Q: What does LDA on PBEsol geometries give for randomly distributed substitutional Pt on Ni sites in nickel monoaluminide [Pm-3m, No. 221] (c = 6.1/100 per lattice site, or 12% relative to Ni sites only)?
A: The g(EF), electronic density of states per atom at the Fermi level is 0.38 states/(eV atom).

Q: What does LDA on PBEsol geometries give for randomly distributed substitutional Ti on Al sites in aluminum [Fm-3m, No. 225] (defect-to-lattice-site ratio 12.0:100)?
A: The g(EF), electronic density of states per atom at the Fermi level is 0.52 states/(eV atom).